First-principles data

formula, space group, case, method, remark, result
orthorhombic TaV2W3, Amm2, -, PET-OMAD-S (machine-learned potential), -, E_form -0.05 eV atom⁻¹
monoclinic K2AcSbTe4, P2/m, -, r2SCAN, -, unit-cell parameter a 8.129 angstrom; lattice parameter b 4.681 angstrom; lattice constant c 8.644 angstrom; volumetric mass density 4.983 g cm⁻³; nearest-neighbor distance averaged over all atoms 3.276 angstrom; β angle of the conventional unit cell 108.2 degrees
orthorhombic Ca2AuNi2, Immm, -, r2SCAN, -, atomic volume 19.2 Å3/atom
orthorhombic BaCaMo4O8, Amm2, uniaxial strain ε = +2.4% along [001], HISS+SOC, -, density of states N(E) averaged over approximately E_F ± 0.4 eV 0.200 states/eV per atom
Ca2MgNSb, P4/mmm, -, LDA, without LO-TO splitting, ω_max(Γ) 473 cm^-1
rhombohedral manganese metasilicate, R-3, -, PBEsol, -, G_H 54.94 GPa; VRH Young's modulus 150.7 GPa; largest local spin magnetic moment μ_spin 4.093 Bohr magnetons; VRH Poisson's ratio 0.372
tetragonal Y8Si5C, I-4, -, HSEsol, -, calculated band gap 0.00 eV
tetragonal MnFe2Al3, P4/mmm, -, PET-OMat-S (machine-learned potential), -, second-order elastic constant C44 130.2 GPa; VRH Poisson's ratio 0.277; aggregate compressional wave velocity V_P 6.848 km/s; polycrystalline transverse sound velocity 3.803 km/s; Debye temperature derived from elastic moduli 548.0 K
tetragonal B2AsSb, P-4m2, [100]–[001] shear strain: +1.5%, evGW0@PBEsol, -, calculated band gap 1.30 eV
tetragonal Cu2GaAlTe4, I-4, -, PBEsol, -, second-order elastic constant C13 45.80 GPa; second-order elastic constant C33 79.22 GPa; second-order elastic constant C44 35.08 GPa; VRH Poisson's ratio 0.301; aggregate compressional wave velocity V_P 4.021 km/s; polycrystalline transverse sound velocity 2.146 km/s
orthorhombic Ag3Au3TaNbS8, C222, -, HSE06, doubtful: it includes the strain energy of another functional's geometry, "energy of mixing ΔE_mix (reference states: Ag6TaNbS8 and Au6TaNbS8, both in space group P-4m2) 1.452 meV per atom"
hexagonal molybdenum mononitride, P6_3/mmc, "under uniaxial strain of +1% in the [0001] direction, other dimensions fixed", rev-vdW-DF2, -, density of states N(E) averaged over approximately E_F ± 0.2 eV 0.391 states/eV per atom; strain energy 2.197 meV per atom; uniaxial normal stress (compression negative) 7.404 GPa